First-principles data

compound, symmetry, system, method, remark, result, observed
AsIn3NSb, No. 156, -1% uniaxial strain along [1-100], MS2, -, density of states within about 0.2 eV of the Fermi level 0.170 states/eV per atom, -
SrCa2LaNi, P4/mmm, -, vdW-DF, -, formation energy -0.1 eV/atom, -
Hf3Se, Cmcm, on the lattice of Ti3Se, GGA-PBEsol, -, lowest optical phonon at the zone centre (negative if imaginary) 91.17 cm⁻¹, -
Al2InP3, No. 182, -1.2% biaxial strain in the (10-10) plane, GGA-PBEsol, without LO-TO splitting, highest zone-center phonon frequency 349 cm-1, -
Ti2NbMoN4, P-6m2, -, GGA-PBEsol, -, volume 10 Å³/atom, -
F2H3, No. 1, -, vdW-DF-cx, doubtful: it relaxed to a cell whose proportions differ from the given one's by over 8%, theoretical band gap 8.6 eV, -
In4SSe5, No. 6, -, GGA-PBEsol, -, elastic Debye temperature 166.6 K, -
CoLuOP, No. 129, -0.75% biaxial strain in the (001) plane, rMS-RPBEl, -, theoretical band gap 0.0 eV, -
Cu2Ga2LaZr, No. 187, -, WC, -, density of states within about 0.2 eV of the Fermi level 0.938 states/eV per atom, -
Cs3Li3P2, No. 166, -, GGA-PBEsol, -, lowest optical phonon at the zone centre (negative if imaginary) 36.43 cm⁻¹; mean electronic relative permittivity 6.055; long-wavelength refractive index (mean over directions) 2.461; birefringence (extraordinary less ordinary index) 0.035, -
AsGaIn5PSb4, No. 8, -, GGA-PBEsol, -, lowest optical phonon at the zone centre (negative if imaginary) 30.45 cm⁻¹, -
SSeSi, No. 65, -, rev-vdW-DF2, doubtful: two programs disagree under rev-vdW-DF2, theoretical band gap 1.9 eV, -
AuSn2, No. 225, -, r²SCAN, -, formation energy 0.0 eV/atom, AuSn2 (Pbca): formation enthalpy -10.14 kcal/mol (298.15 K)
AgAl2ClO3, No. 8, -, GGA-PBEsol, -, formation energy -2.1 eV/atom, -
S2Se2TeZn5, No. 160, -, MACE-MPA-0 (machine-learned potential), without LO-TO splitting, highest zone-center phonon frequency 306 cm-1, -
Li3PSe3Te, No. 8, -, GGA-PBEsol, -, static dielectric constant 10, -
CSY2, No. 160, -1.5% biaxial strain in the (11-20) plane, MS1, -, volume 19 Å³/atom, -
FeSc5Se6, No. 162, -, r²SCAN, not the ground state; without LO-TO splitting, highest zone-center phonon frequency 272 cm-1, -
C4F12P2, No. 2, at 1 GPa, MS0, -, theoretical smallest direct gap 4.623 eV, -
Co2Fe8SiSn, No. 139, -, r²SCAN, -, density 8.050 g/cm³; mean distance to the nearest neighbour 2.498 Å; lattice constant a 4.223 Å; lattice constant c 16.46 Å; mean distance from the Si site to its 14 nearest neighbours 2.698 Å, -
AlCu4Zn, No. 12, -, r²SCAN, doubtful: it relaxed to a cell whose proportions differ from the given one's by over 8%, elastic Debye temperature 338.3 K, -
HfS7SeSn3, No. 156, -, mTASK, -, hole mass (harmonic mean over directions) 0.588 m_e, -
AlCo3Mn2, No. 65, -, HSE, -, net magnetic moment 2.1 μB/atom, -
AlGaY6Zn4, No. 12, -, BEEF-vdW, -, formation energy -0.4 eV/atom, -